{"formula": "double perovskite Sr2InReO6", "xc": "DFT (r2SCAN)", "Re a-axis RMS displacement at 298 K [angstrom]": 0.053, "b-axis RMS displacement of Re at 298 K [angstrom]": 0.053, "rms vibrational amplitude of rhenium in the c direction at 298 K [angstrom]": 0.052, "O a-axis RMS displacement at 298 K [angstrom]": 0.089, "b-axis RMS displacement of O at 298 K [angstrom]": 0.094, "rms vibrational amplitude of oxygen in the c direction at 298 K [angstrom]": 0.090}
{"formula": "NaHF2", "sg": "R-3m", "measured": "highest zone-centre phonon 1500 cm⁻¹ (A2u, HF2 asymmetric stretch, broad band, vibrational and neutron spectroscopy)", "xc": "DFT (r2SCAN)", "remark": "without LO-TO splitting", "top zone-centre optical mode [cm^-1]": 1426}
{"formula": "LiIn(CN2)2", "sg": "Pbcn", "xc": "DFT (r2SCAN)", "Li root mean square displacement (1D RMSD) at 0 K [angstrom]": 0.104, "In root mean square displacement (1D RMSD) at 0 K [angstrom]": 0.037, "C root mean square displacement (1D RMSD) at 0 K [angstrom]": 0.059, "N root mean square displacement (1D RMSD) at 0 K [angstrom]": 0.065}
{"formula": "CaSb2F8", "sg": "C2/m", "xc": "r²SCAN+rVV10", "average volume per atom [Å^3/atom]": 15.5}
{"formula": "C3H11NO7P2Zn", "sg": "P-1", "xc": "r²SCAN+rVV10 and r²SCAN", "Fröhlich α (electrons)": 2.81, "stabilisation energy of the electron polaron [meV]": 173, "e⁻ polaron eff. mass [mₑ]": 1.2, "Frohlich coupling strength for holes": 10.2, "average LO phonon energy [meV]": 59}
{"formula": "Ag2In2TeSe3", "sg": "C2", "xc": "DFT (r2SCAN)", "Frohlich mass (hole) [mₑ]": 0.32, "Fröhlich-model mass m* of conduction electrons [mₑ]": 0.063}
{"formula": "LaLuO3", "sg": "R-3", "case": "electron carriers", "xc": "r²SCAN + SOC", "highest power factor normalised by the relaxation time at 300 K with a Seebeck coefficient of magnitude no less than 100 microvolts per K [×10¹⁰ W/(m K² s)]": 3.4}
{"formula": "Mn3Ni20P6", "sg": "Fm-3m", "xc": "DFT (r2SCAN)", "pressure dependence ∂ν_i/∂P of the highest-frequency vibration [cm-1/GPa]": 3.8, "Grüneisen parameter of the highest-frequency mode": 1.63, "lowest mode Grüneisen parameter γ_i, excluding modes below 50 cm-1": 1.0, "B_0 [GPa]": 199}
{"formula": "Ca2MgMoO6", "sg": "P2_1/c", "case": "300 K", "xc": "DFT (r2SCAN)", "lattice thermal conductivity (κ_l) along [100] [W/mK]": 4.9, "b-axis lattice thermal conductivity [W/mK]": 4.5, "κ_ph ∥ c [W/mK]": 5.1}
{"formula": "Cu3V4S8", "sg": "Cm", "xc": "DFT (r2SCAN)", "relative change in cell parameter a (%) for a relative volume change of 1%": 0.36, "per cent change in b-axis length for a unit-cell volume change of 1 per cent": 0.41, "Δc/c_0 in percent at a ΔV/V_0 of 1%": 0.28}
{"formula": "BiCu(PO4)2", "sg": "P2_1/m", "xc": "DFT (r2SCAN)", "energy above hull (E_hull) [meV per atom]": 109, "cohesive energy E_c [eV per atom]": 4.74, "density [g/cm³]": 4.96, "formation energy with SOC [eV per atom]": -1.722}
{"formula": "Ta2Mo2C3", "sg": "C2/m", "xc": "DFT (r2SCAN)", "Ta a-axis RMS displacement at 298 K [angstrom]": 0.049, "b-axis RMS displacement of Ta at 298 K [angstrom]": 0.048, "rms vibrational amplitude of tantalum in the c direction at 298 K [angstrom]": 0.059, "Mo a-axis RMS displacement at 298 K [angstrom]": 0.059, "b-axis RMS displacement of Mo at 298 K [angstrom]": 0.053, "rms vibrational amplitude of molybdenum in the c direction at 298 K [angstrom]": 0.052}
{"formula": "MgGa2Te3Se", "sg": "P1", "xc": "r²SCAN+rVV10", "formation energy per atom [eV per atom]": -0.65}
{"formula": "BaS2", "sg": "C2/c", "case": "hole transport", "xc": "r²SCAN + SOC", "Seebeck coefficient at 900 K and a carrier concentration of 1e+18 cm⁻³ [uV/K]": 810, "Seebeck coefficient at 900 K and a carrier concentration of 1e+19 cm⁻³ [uV/K]": 612, "Seebeck coefficient at 900 K and a carrier concentration of 1e+20 cm⁻³ [uV/K]": 414, "Seebeck coefficient at 900 K and a carrier concentration of 1e+21 cm⁻³ [uV/K]": 218}
{"formula": "Na4CuAuAs2", "sg": "C2/m", "xc": "DFT (r2SCAN)", "phonon contribution to the Helmholtz free energy (T = 50 K) [meV per atom]": 24, "phonon contribution to the Helmholtz free energy (T = 100 K) [meV per atom]": 19, "phonon contribution to the Helmholtz free energy (T = 200 K) [meV per atom]": -5, "phonon contribution to the Helmholtz free energy (T = 298 K) [meV per atom]": -40, "phonon contribution to the Helmholtz free energy (T = 600 K) [meV per atom]": -190, "phonon contribution to the Helmholtz free energy (T = 1000 K) [meV per atom]": -450}
{"formula": "Ge3Si13", "sg": "P1", "case": "electron carriers", "xc": "r²SCAN + SOC", "remark": "The undoped crystal's own electrons and holes change the coefficient by 10 μV/K or more up to 10¹⁹ per cm³ at 900 K, and the second set's often at heavier doping and lower temperature too. Those values hang on the gap, and on giving electrons and holes the same relaxation time. r2SCAN usually makes a gap too narrow. HSE06 gives these bands a gap of 1.06 eV", "Seebeck coefficient at 600 K and a carrier concentration of 1e+18 cm⁻³ [uV/K]": -592, "Seebeck coefficient at 600 K and a carrier concentration of 1e+19 cm⁻³ [uV/K]": -401, "Seebeck coefficient at 600 K and a carrier concentration of 1e+20 cm⁻³ [uV/K]": -212, "Seebeck coefficient at 600 K and a carrier concentration of 1e+21 cm⁻³ [uV/K]": -75}